Crystal & Case & Theory & Remark & Result \\
\hline
Si(100)-(2×1), with one H on each dimer atom & reaction Si-H* + RuCp2 → Si-Ru(C5H5)* + CpH (ligand exchange on a hydrogen-ended surface), 1.18 nm² cell & RPBE//r2SCAN+rVV10 & not checked against measurements & adsorption energy before reaction (negative if bound) 0.36 eV; reaction energy (from the separated reactants to the separated products) 1.70 eV \\
α-cristobalite SiO2(101) terminated by 4.9 non-geminal single silanol groups per nm² & reaction Hf-O-H* + LaCp3 → Hf-O-La(C5H5)2* + CpH (next cycle's ligand exchange; following O-H* + HfCl4 → O-HfCl3* + HCl and then O-HfCl3* + H2O → O-HfCl2(OH)* + HCl and then O-HfCl2(OH)* + H2O → O-HfCl(OH)2* + HCl and then O-HfCl(OH)2* + H2O → O-Hf(OH)3* + HCl; the grafted Hf is bonded to one O and one OH of the surface), lateral cell area of 1.63 nm² & RPBE//r2SCAN+rVV10 & not checked against measurements & adsorption energy before reaction (negative if bound) 0.18 eV; reaction energy (from the separated reactants to the separated products) 0.05 eV; reaction energy (from the separated reactants to the separated products, at the best site found) -0.37 eV; reaction energy (from the separated reactants to the adsorbed products, before desorption) 0.06 eV; desorption energy of the gaseous product -0.01 eV \\
Si(001)-(2×1)-H surface & reaction PH3(g) + H* → PH2* + H2(g) (exchange with a surface group; the two bonds swap partners) at a surface Ge atom next to Si, lateral cell area of 2.36 nm² & r2SCAN+rVV10 & not checked against measurements & adsorption energy before reaction (negative if bound) -0.20 eV; reaction energy (from the separated reactants to the separated products) -0.30 eV; reaction energy (from the separated reactants to the adsorbed products, before desorption) -0.33 eV; desorption energy of the gaseous product 0.02 eV \\
chlorine-passivated germanium (110) surface & reaction SiH2Cl2(g) + Cl* → H* + SiHCl3(g) (exchange with a surface group; the two bonds swap partners) at a surface Ge atom, lateral cell area of 1.36 nm² & rev-vdW-DF2//r2SCAN+rVV10 & not checked against measurements; includes the strain of a crowded layer & adsorption energy before reaction (negative if bound) -0.38 eV; reaction energy (from the separated reactants to the separated products) -0.72 eV; reaction energy (from the separated reactants to the adsorbed products, before desorption) -1.03 eV; desorption energy of the gaseous product 0.31 eV \\
4H-SiC(000-1) that is otherwise covered with H & reaction SiH3Cl(g) → SiH3* + Cl* (dissociative adsorption) at two neighbouring top atoms (bare C and bare C), lateral cell area of 0.98 nm² & HSE06-D3(BJ)//r2SCAN+rVV10 & not checked against measurements & adsorption energy before reaction (negative if bound) -0.46 eV; reaction energy (from the separated reactants to the product) -3.18 eV \\